Computed values

DFT-r2SCAN gives missing O atom with H added, near the boundary of amorphous Al2O3 on amorphous InGaZnO4 (in the amorphous Al2O3, 5.1 Å away from interface 1) (remark: one site in one model; a nearby site is lower; a lower state of another sort isn't counted; a lower structure may be missing; the passivant doesn't stay bonded at the defect; binding against interstitial H probably comes from the glass's unlike sites, not an attraction; not checked against measurements) a binding energy of H relative to interstitial H at 5.2 Å into the amorphous Al2O3, positive for bound, EF at the a-InGaZnO4 midgap of 0.67 eV.